First-principles data

Al(C2H5)3 adsorbed on Al/Sc-terminated Al3Sc(111) precovered with 2.5 (MeCp) per nm², 2.03 nm² of surface per periodic cell by rev-vdW-DF2 (remark: the surface itself rearranges; may include a further rebuilding of the surface) => longest Al–C bond in the adsorbed species 2.00 Å, longest intra-adsorbate C-C bond length 1.54 Å